Computed values

[RPBE//r²SCAN+rVV10] NiCl₂ bulk phase (R-3m), etch reaction NiCl2(s) + 2 CNCH3(g) → NiCl2(CNCH3)2(g) (remark: only r2SCAN+rVV10 has a lab check's verdict; another spin state is close in energy): energy change of the overall reaction per etched atom = -1.49 eV
[DD-RSH-CAM] 2H-WS2 (P63/mmc), interstitial Ta (remark: a lower state may be missing; a further charge may be stable; this method missed its lab check): most positive stable charge state = 2 e, lowest value of q among the stable charge states = -1 e
[ωB97M-V//PBE0-D3(BJ) in PySCF] gas-phase reaction CdEt → Cd + Et: bond dissociation enthalpy, ΔH_298 = 24.7 kJ/mol
[r2SCAN] tetragonal (P42/nmc) Hf0.5Zr0.5O2 with Ca on 3.12% of the cation sites and compensating vacancies on 1.56% of the O sites, clamped to the polar phase's (001) plane at -3% biaxial strain, in its own lowest orientation, one quasi-random Zr16Hf15CaO63 cell (remark: not checked against measurements): ε∞ (mean) = 4.85